Simulation summary

DFT-r2SCAN run on tetragonal Y-Nb-Al compound YNb2Al4 in I4/mmm, no. 139, (100) surface, 2 Al termination above YNb2 finished: surface energy = 1.87 J/m²
DFT-r2SCAN run on monoclinic barium palladium sulfide (BaPd2S4) in P2_1/m, no. 11, (001) surface, a half-occupied layer of Ba2S2 termination above S finished: surface energy = 0.65 J/m²
DFT-r2SCAN run on cubic neodymium phosphide (NdP) in Fm-3m, no. 225, (110) surface, NdP termination above NdP finished: surface energy = 1.45 J/m²
DFT-r2SCAN run on orthorhombic B1 Na1 O5 U1 in Pbcm, no. 57, (101) surface, 2 O (out of NaO3) termination above O (out of OB), B (out of OB), NaO (out of NaO3) and U finished: surface energy = 0.59 J/m²
r²SCAN+rVV10 run on Ba2SnS4 in Ama2, (100) surface, ending in half a plane of Ba over S finished: surface energy = 0.54 J/m²
r²SCAN+rVV10 run on monoclinic bismuth copper oxide (BiCuO2) in P2_1/m, no. 11, (11-2) surface, BiO termination above CuO finished: surface energy = 0.59 J/m²
DFT-r2SCAN run on Ni2GeSi in Pmc21, (110) surface, ending in GeSi over 2 Ni finished: surface energy = 1.46 J/m²
DFT-r2SCAN run on tetragonal manganese aluminum boride (Mn2AlB2) in P4/mbm, no. 127, (100) surface, Mn termination above B finished: surface energy = 2.72 J/m²
DFT-r2SCAN run on UFe3B2 in P6/mmm, (11-20) surface, ending in half a plane of Fe over UFeB2 finished: surface energy = 2.55 J/m²
DFT-r2SCAN run on monoclinic lanthanum cobalt gallium carbide (La2Co2Ga2C) in C2/m, no. 12, (100) surface, a half-occupied layer of C termination above La finished: surface energy = 1.64 J/m²
r²SCAN+rVV10 run on tetragonal Sb4 Sc5 Te1 in I4/m, no. 87, (100) surface, a half-occupied layer of ScTe termination above ScSb finished: surface energy = 0.91 J/m²
DFT-r2SCAN run on Ba3NF3 in P21/m, (001) surface, ending in Ba over F finished: surface energy = 0.33 J/m²
DFT-r2SCAN run on K2Be(SeO4)2·2H2O in P21/c, (100) surface, ending in O over O and H finished: surface energy = 0.27 J/m²
DFT-r2SCAN run on Ho2ReB6 in Pbam, (100) surface, ending in B over half a plane of B and Ho finished: surface energy = 2.78 J/m²
DFT-r2SCAN run on monoclinic B2 O5 Sr2 in P2_1/c, no. 14, (211) surface, 2 O termination above 2 O and Sr2B2O2 finished: surface energy = 0.58 J/m²
r²SCAN+rVV10 run on monoclinic As1 S2 Sb2 in C2/m, no. 12, (10-1) surface, S termination above Sb and As finished: surface energy = 0.53 J/m²